Compound; System; Theory; Remark; Oxygen K-edge photoabsorption cross section at peak 1 of 3 [Mb]; O K-edge absorption cross section at the 2nd of 3 peaks [Mb]; O K-edge XANES peak cross-section (peak 3 of 3) [Mb]
a-InGaZnO4 cooled at a rate of 270 × 10¹² K/s; O atom (neighbours Ga at 1.85 Å (which has 4 O), In at 2.06 Å (5 O), In at 2.14 Å (6 O)), no defects, quench #5, broadening = 1 eV, energy calibrated to expt. ZnO peak; LAK with a full core hole on r2SCAN geometries; "not checked against measurements; a learned potential made the glass"; 0.88; 0.92; 0.38